* monoclinic hafnium oxide in P21/c, Al_{Hf}-Sc_{Hf} associate, charge -1, spin 1/2, about C1 symmetry, nucleus: Hf with 7 O at 2.04 to 2.25 Å, 6.7 Å from the atom with the most spin: PBEsol on HSE06 geometries (remark: this charge is never the stable one) net spin on the atom (in its Voronoi cell) 0.001 electrons
* 3C-SiC in F-43m, C on Si's site next to interstitial H, 3C polytype, charge 0, spin 1/2, about C3v symmetry, nucleus: C with 4 Si at 1.88 to 1.89 Å, 4.37 Å from the atom with the most spin, mean of 3 alike: r2SCAN on HSE06 geometries net spin on the atom (in its Voronoi cell) 0.014 electrons
* diamond cubic Si in Fd-3m, Sn on Si's site next to interstitial Cr, charge +1, spin 5/2, about C2v symmetry, nucleus: Si with 4 Si at 2.33 to 2.35 Å, 4.8 Å from the atom with the most spin, mean of 2 alike: DD-PBE0 on HSE06 geometries net spin on the atom (in its Voronoi cell) 0.013 electrons
* ordered Hf0.5Zr0.5O2 in Pc, Al_{Zr}-H_{i} associate, polar orthorhombic phase, Hf and Zr in alternate (001) planes, charge -1, spin 1/2, about C1 symmetry, nucleus: Zr with 7 O at 2.09 to 2.48 Å, with the most spin: PBEsol on HSE06 geometries (remark: this charge is never the stable one) net spin on the atom (in its Voronoi cell) 0.356 electrons